Computed values

A (10-10)-cut slab of Y3PTe2 (~11 Å thick, indexed on the ordered crystal's axes, outermost Te replaced by S) was studied in PBEsol, where its density of states within about 0.2 eV of the Fermi energy equals 0.602 states/eV per atom.

Within PBEsol, a chlorine dopant on a nitrogen site in AlN in Fm-3m (x_Cl = 6.25%) (remark: doubtful: the moment doesn't fit the electron count, so bands are partly filled on this k-mesh) is found to have a calculated largest eigenvalue gap in the neighborhood of the Fermi level of 3.164 eV and a calculated gap between the highest occupied and lowest unoccupied levels of 0.000 eV. In the lab, undoped AlN (phase not stated) shows a band gap of 6.2 eV (extrapolated to 0 K, Varshni fit).